Calculated properties

crystal  system  functional  remark  defect-induced shift in the Ti 2p binding energy of the same atom [eV]
amorphous HfO₂ layer between (001)-oriented TiN electrodes with an additional 5.2 oxygen atoms per square nanometre  Ti atom (bonded to 1 H at 1.78 Å and 6 N at 2.05 to 2.18 Å; bonded to the added H; 2.2 Å into the electrode from the electrode's outer plane) at interstitial H (3.2 Å into the electrode from the electrode's outer plane) in a stack  LAK ΔSCF on r2SCAN geometries  atoms' shifts narrowly missed their lab check; one small model of the interface; the stack has a lower, rebuilt form  -0.06